First-principles data

When a vacant In lattice site in InN (in the q = -3 charge state) is calculated with r²SCAN + T-matrix (remark: not checked against measurements; the defect's scattering is probably a little low; a charged defect's resonance can depend on the cell's size; a lower structure may have been missed; this charge state may not be the stable one), the lowest resonant phonon-scattering frequency (sharp or broad, from the scattering phase shifts) is 2.4 THz.

When zinc blende ZnO with S on 4.17% of the anion sites (stress-free, Zn48O46S2 cell) is calculated with r²SCAN+rVV10 (remark: not checked against measurements), the energy relative to the wurtzite phase is 16.2 meV per formula unit.

When a top Al atom (originally bonded to 6 F) carrying 1 NH3 on α-AlF3(01-12) at its sixfold site (1.92 nm² cell) is calculated with r²SCAN+rVV10 (remark: a state may be metastable), the Bader charge of the Al atom is 2.64 e, the total Bader charge of the ligands is 0.06 e, the outward displacement of the Al atom is -0.08 Å, the length of the Al atom's shortest bond to the surface is 1.77 Å and the number of the Al atom's remaining bonds to the surface is 5.

We ran DFT-r2SCAN on Si hopping along the Rh/TiN coincidence interface (Rh(111) ∥ TiN(111), Ti-terminated) (16:13 heterointerface supercell, azimuthal angle 13.9°, misfit strain of -0.4% and -0.4% accommodated in TiN) (remark: this method missed its lab check; an idealized interface) and found that its segregation energy from its most stable site in bulk Rh (negative if bound) is 0.03 eV.

We ran rev-vdW-DF2 on N<sub>2</sub>H<sub>4</sub> adsorbed on Ru(10-15) precovered with 2.2 tmm per nm² (1.35 nm² cell, tmm: trimethylenemethane) (remark: the layer rearranges into a lower form than its reference; the layer has a lower arrangement that the search missed; the search may have missed a lower arrangement of the layer) and found that its shortest bond from adsorbate N to surface Ru is 2.20 Å, its longest N-H bond length within the adsorbate is 1.04 Å and its N-N bond length within the adsorbate is 1.46 Å.

We ran DD-PBE0 on HSE06 geometries on Mg<sub>Al</sub>–Be<sub>Al</sub> in AlN (charge 0, spin 1, about C1 symmetry, nucleus: Al with 4 N at 1.87 to 1.90 Å, 1.88 Å from the atom with the most spin) (remark: the isotropic part lacks core polarization) and found that its isotropic ²⁷Al hyperfine coupling a is -13.9 MHz and its axial ²⁷Al hyperfine coupling b (A∥ = a + 2b) is 0.55 MHz.

We ran r²SCAN+rVV10 on the reaction Cl(g) → Cl(surface) on iridium (100) surface, bare before adsorption, with 6.8 × 10¹⁴ Cl atoms/cm² adsorbed (cell area 1.18 nm²) (remark: this method missed its lab check) and found that its mean reaction energy (from zero up to this coverage) is -3.62 eV.

When an isolated TiO<sub>2</sub>(001) slab of 6 cation layers cleaved from bulk anatase (I41/amd) (2×2 slab, coverage of 3 NH<sub>3</sub> per 57 Å² on each face) is calculated with r²SCAN+rVV10 (remark: not checked against measurements; sensitive to the arrangement of H), the change from the bulk in the spacing between cation layers 2 and 3 (counted from the face with the higher vacuum level) is 0.0 %, the change from the bulk in the spacing between cation layers 3 and 4 (counted from the face with the higher vacuum level) is 0.0 %, the change from the bulk in the spacing between cation layers 4 and 5 (counted from the face with the higher vacuum level) is 0.0 % and the change from the bulk in the spacing between cation layers 5 and 6 (counted from the face with the higher vacuum level) is -0.8 %.

We ran rev-vdW-DF2 on CHOH on Cp-precovered Mo(321) (2.4 Cp/nm²) (A = 1.67 nm²) (remark: this method missed its lab check on clean surfaces; the layer has a lower arrangement that the search missed; the clean surface's cell may differ in width) and found that its change in adsorption energy from the clean surface (positive if weaker) is 0.02 eV.

When an O atom (bonded to 1 In, 1 Ga and 1 Zn; 2.77 Å from the defect) at interstitial H (charge -1; as a hydroxyl; nearest metals In at 2.7 Å, Zn at 2.7 Å, Zn at 2.7 Å, Ga at 2.9 Å and Zn at 3.0 Å) in amorphous In-Ga-Zn oxide (In:Ga:Zn = 2:1:2) is calculated with DFT-r2SCAN (remark: not checked against measurements; a learned potential made the glass; metals trap two of the electrons, and in HSE06 such forms are almost never as stable as charge +1; includes a lasting rearrangement of the glass; without the cell's charged background, about 0.2 eV higher per unit of positive charge; with the core hole its sign may differ), the initial-state O 1s binding-energy shift (relative to its element's mean in the defect-free film) is -0.72 eV and the initial-state O 1s binding-energy shift (relative to the same atom without the defect) is -0.30 eV.

When a Ru atom (bonded to 10 C, and to Si of the surface) of intact adsorbed RuCp2 on bare β-Si3N4(10-10) (coverage 0.76 per nm²) is calculated with r²SCAN on r²SCAN+rVV10 geometries (remark: less sure, as electrons probably drifted into a level that the hole pulls down), the Bader charge of Ru (with the core hole, counting its charge) is 0.21 e and the adsorbate's gain of Bader electrons with the core hole (which overstates the charge transfer) is 0.35.

We ran PBEsol on HSE06 geometries on the point defect Ir<sub>i</sub> in corundum (Al<sub>2</sub>O<sub>3</sub>) (charge -2, spin 1/2, about C1 symmetry, nucleus: Al with 6 O at 1.84 to 1.99 Å, 4.37 Å from the atom with the most spin) (remark: a lower, rearranged state exists) and found that its quadrupole coupling eQVzz/h of ²⁷Al is -4.58 MHz and its net spin on the atom (in its Voronoi cell) is 0.013 electrons.

When a free-standing (100) film of 6 cation layers cut from cubic (Fm-3m) ZrO2 (with 2 H2O taken up on each face per 26 Å² cell) is calculated with LDA on r²SCAN+rVV10 geometries (remark: not checked against measurements), the energy of the crystal that it was cut from relative to the bulk monoclinic (P21/c) phase is 94.9 meV per cation.

When Cu on Zn's site next to interstitial Li in wurtzite ZnO in P63mc (charge +1, spin 1/2, about C1 symmetry, nucleus: O with 1 Cu at 1.87 Å and 3 Zn at 1.97 to 2.00 Å, 1.87 Å from the atom with the most spin) is calculated with PBEsol on HSE06 geometries, the isotropic ¹⁷O hyperfine coupling a is -6.82 MHz, the axial ¹⁷O hyperfine coupling b (A∥ = a + 2b) is -14.8 MHz, the quadrupole coupling eQVzz/h of ¹⁷O is -1.66 MHz and the net spin on the atom (in its Voronoi cell) is 0.089 electrons.

When an O atom (bonded to 2 Ga and 1 Zn; 3.30 Å from the defect) at an O vacancy (charge +2; the missing O was bonded to 1 In, 1 Ga and 1 Zn; nearest metals Zn at 2.4 Å, Ga at 2.8 Å, In at 2.9 Å, Ga at 3.1 Å and Ga at 3.2 Å) in amorphous In-Ga-Zn oxide (In:Ga:Zn = 1:2:1) is calculated with DFT-r2SCAN (remark: such values missed their lab check; a learned potential made the glass), the quadrupole coupling C_Q of ¹⁷O is 4.35 MHz and the field-gradient asymmetry η is 0.16.

When O migration by the interstitial mechanism in NiSi in Pnma is calculated with DFT-r2SCAN (remark: not checked against measurements), the migration barrier for diffusion in three dimensions (without zero-point energy) is 0.95 eV and the migration barrier for diffusion in three dimensions (with zero-point energy) is 0.91 eV.

When the etch step *Ga + *AsH2 + HBr(g) → *Ga-Br + AsH3(g) (HBr turning AsH2 into AsH3; once the site has reacted with 2 HBr) on bare GaAs(110) (1.35 nm² cell) is calculated with RPBE//r²SCAN+rVV10 (remark: not checked against measurements; a better way to the gas may need less; the barrier may be largely the molecule's release from another site), the overall barrier (largest rise from any state to a later one, desorption included) is 0.32 eV.

We ran r²SCAN with a full core hole on an O atom (neighbours Ga at 1.89 Å (which has 4 O), In at 2.13 Å (5 O), In at 2.19 Å (6 O)) in non-crystalline In–Ga–Zn oxide with [In]:[Ga]:[Zn] = 10:1:1 (non-defective cell, melt-quench realization 5, spectrum broadened by 1 eV, photon energies calibrated using the experimental ZnO peak) (remark: such values missed their lab check; a learned potential made the glass) and found that its onset of the O K-edge absorption (where the cross-section reaches 0.25 Mb) is 531.55 eV, its centroid of the O K-edge absorption (over 528 to 548 eV) is 538.21 eV, its peak energy of the O K-edge absorption (1st of 3 peaks) is 533.3 eV, its peak energy of the O K-edge absorption (2nd of 3 peaks) is 537.6 eV and its peak energy of the O K-edge absorption (3rd of 3 peaks) is 545.5 eV.

When an O vacancy holding one H (charge 0; as H on metal; the missing O was bonded to 2 Ga and 1 Zn; nearest metals Ga at 1.8 Å, Ga at 2.0 Å, Zn at 2.4 Å, Ga at 3.6 Å and Ga at 3.6 Å) in amorphous Ga-Zn oxide (Ga:Zn = 2:1) is calculated with DFT-r2SCAN (remark: not checked against measurements; a learned potential made the glass; it may ionize in a larger cell; this form is never the stable one in HSE06), the standard deviation of the whole ESR pattern from In, Ga and H hyperfine splittings is 160.9 mT, the standard deviation of the whole ESR pattern from In, Ga and H hyperfine splittings (without the nucleus that adds most) is 28.4 mT and the participation ratio of the spin (as a share of a cell of about 170 atoms) is 0.025.

When O<sub>N</sub>–B<sub>N</sub> in hexagonal BN (at the measured lattice, charge 0, spin 1/2, about C1 symmetry, nucleus: B with 3 B at 1.55 to 1.58 Å, part of the defect and with the most spin) is calculated with PBEsol on HSE06 geometries, the isotropic ¹¹B hyperfine coupling a is 34.3 MHz, the axial ¹¹B hyperfine coupling b (A∥ = a + 2b) is 21.9 MHz, the quadrupole coupling eQVzz/h of ¹¹B is 4.54 MHz and the net spin on the atom (in its Voronoi cell) is 0.389 electrons.

When N<sub>2</sub> on Me-amd-precovered Rh(111) (2.5 Me-amd/nm²) (1.57 nm² cell, Me-amd: N,N'-dimethylacetamidinate) is calculated with rev-vdW-DF2, the shortest bond from adsorbate N to surface Rh is 1.90 Å and the N-N bond length within the adsorbate is 1.13 Å.

We ran rev-vdW-DF2//r²SCAN+rVV10 on the reaction Zr* + 4 F* + Hacac(g) → Zr vacancy + ZrF3(acac)(g) + HF(g) at a top Zr atom (originally bonded to 6 F; already out on the surface, 6.4 Å from its lattice site) on fluorinated monoclinic ZrO2(-111), with 18.0 F per nm² (in a rebuilt form of the surface, 1.33 nm² cell) (remark: r2SCAN+rVV10 missed its lab check on which materials etch; the surface has many rebuilt forms, and lower ones may exist; the surface is metastable, as it has a lower form) and found that its overall reaction energy per atom removed is 1.89 eV.

We ran HSE06 (relaxed in HSE06) + transition-state theory with r²SCAN prefactors on H interstitial in 4:1:1 (In:Ga:Zn) amorphous In-Ga-Zn oxide (avg. over sites) (remark: a learned potential made the glass; not checked against measurements) and found that its log10 of the lowest-barrier hop's rate per second (charge +1, the proton moves to another O, at 100 °C) is 6.0, its log10 of the lowest-barrier hop's rate per second (charge +1, the proton moves to another O, at 250 °C) is 8.0 and its log10 of the lowest-barrier hop's rate per second (charge +1, the proton moves to another O, at 400 °C) is 9.1.

When the reaction Hf(CH3O)(MeCp)2(CH3)(NH2)* + H* → Hf(CH3O)(MeCp)2(NH2)* + CH4* on Hf/N-terminated HfN(100) is calculated with optB88-vdW//rev-vdW-DF2 (remark: the same calculation in rev-vdW-DF2 missed its lab check; a lower path, on which other bonds change too, may exist; further bonds break past the saddle), the activation barrier from the separately adsorbed reactants is 2.03 eV.

When gaseous AuMe2 (name: dimethylgold) is calculated with binary-encounter-Bethe (BEB) theory on G0W0 levels//ωB97X-D3(BJ) (remark: not checked against measurements), the total electron-impact ionization cross section at 70 eV is 13.8 Å², the total electron-impact ionization cross section at 100 eV is 13.4 Å², the total electron-impact ionization cross section at 200 eV is 10.7 Å², the total electron-impact ionization cross section at 500 eV is 6.33 Å² and the total electron-impact ionization cross section at 1000 eV is 3.85 Å².

We ran DFT-r2SCAN on an α-In<sub>2</sub>Se<sub>3</sub>-type monolayer of In<sub>2</sub>SeTe<sub>2</sub> (Te-In-Se-In-Te from the bottom) (coherent reversal path at constant lattice) (remark: not checked against measurements) and found that its switching barrier is 99.80 meV per 5-atom cell.

When the etch step (*Si)(*SiH)Si(OH)2 + H2O(g) → (*Si)Si(OH)3 + *SiH2 (H2O breaking the Si-Si chain bond; once the site has reacted with 1 H2O) on hydrogen-terminated silicon (110) with one Si-H bond per top-layer atom (in-plane cell area of 1.25 nm²) is calculated with transition-state theory on HSE06-D3(BJ)//r²SCAN+rVV10 with a CCSD(T) cluster correction (remark: r2SCAN+rVV10 missed its lab check on barriers), the log10 of the rate of crossing the barrier in s⁻¹ (from the gas at 1 Torr, per free site, 25 °C) is -22.1, the log10 of the rate of crossing the barrier in s⁻¹ (from the gas at 1 Torr, per free site, 250 °C) is -11.8, the log10 of the rate of crossing the barrier in s⁻¹ (from the gas at 1 Torr, per free site, 600 °C) is -6.2, the log10 of the rate constant of crossing the barrier in s⁻¹ (from the adsorbed state, 25 °C) is -18.0, the log10 of the rate constant of crossing the barrier in s⁻¹ (from the adsorbed state, 250 °C) is -5.2 and the log10 of the rate constant of crossing the barrier in s⁻¹ (from the adsorbed state, 600 °C) is 1.6.

When the gas-phase protolysis Ti(CH3O)Cl3 + CH3OH → Ti(CH3O)2Cl2 + HCl is calculated with transition-state theory with Eckart tunneling on PW6B95-D3(BJ)//ωB97X-D3(BJ) (remark: the same calculation in ωB97M-V missed its lab check on rates), the log10 of the rate constant in cm³ molecule⁻¹ s⁻¹ (100 °C, high-pressure limit) is -17.5, the log10 of the rate constant in cm³ molecule⁻¹ s⁻¹ (200 °C, high-pressure limit) is -16.8, the log10 of the rate constant in cm³ molecule⁻¹ s⁻¹ (300 °C, high-pressure limit) is -16.3 and the log10 of the rate constant in cm³ molecule⁻¹ s⁻¹ (400 °C, high-pressure limit) is -15.9.

When hexagonal SiC (4H, P6₃mc) with 3.0×10²¹ O atoms/cm³ occupying 6.25% of the Si positions (periodic supercell, dopant charge state q = 0, k site next to 4 C, undoped r2SCAN cell parameters, site point group C<sub>s</sub>, SOC not included) is calculated with HSE06 on r²SCAN geometries (remark: not checked against measurements; the structure may be peculiar to so small a cell; another form is close in energy, and other methods may prefer it; the valence band edge is ill-defined), the calculated mean energy of the impurity band in the gap (above the valence band edge) is 0.07 eV, the calculated bottom of the impurity band in the gap (above the valence band edge) is -0.10 eV, the calculated top of the impurity band in the gap (above the valence band edge) is 0.38 eV, the filling of the impurity band in the gap is 100 %, the share on O of the impurity band in the gap is 27 % and the share on O's neighbors of the impurity band in the gap is 26 %.

We ran harmonic transition-state theory on RPBE//rev-vdW-DF2 on the reaction AlH2(dmap)* → AlH(dmap)* + H* on Al/Cu-terminated θ-CuAl2(101) (dmap: 1-dimethylamino-2-propoxide) (remark: a bond is so stretched that an adsorbate may be little more than its pieces; the path may not begin at the reactant's pose) and found that its log10 of the forward rate constant in s⁻¹ (200 °C) is 9.0, its log10 of the forward rate constant in s⁻¹ (300 °C) is 9.6 and its log10 of the forward rate constant in s⁻¹ (400 °C) is 10.1.

When Ti(CH3NCH2)(N(CH3)2)3 adsorbed on Si/Ti-terminated C54-TiSi2(131) (axes a < b < c) is calculated with rev-vdW-DF2, the shortest bond from adsorbate Ti to surface Si is 2.72 Å, the shortest bond from adsorbate Ti to surface Ti is 3.14 Å, the shortest bond from adsorbate C to surface Si is 2.00 Å, the shortest bond from adsorbate C to surface Ti is 2.52 Å, the shortest bond from adsorbate H to surface Ti is 2.04 Å and the shortest bond from adsorbate N to surface Si is 1.89 Å.

We ran r²SCAN ΔSCF on Si<sub>Ge</sub>–Sb<sub>Ge</sub> in Ge (at the measured lattice, charge +1, atom: Si with 3 Ge at 2.40 Å and 1 Sb at 2.58 Å, part of the defect) (remark: such values missed their lab check; one k-point can split like atoms by about 0.3 eV; the frozen core may make Si's shifts 10 to 20% too large) and found that its core-level Si 2p binding-energy shift (relative to Si on Ge's site at charge 0) is 0.43 eV, its initial-state part of the Si 2p shift (relative to Si on Ge's site at charge 0) is 0.44 eV and its final-state (screening) part of the Si 2p shift (relative to Si on Ge's site at charge 0) is -0.01 eV.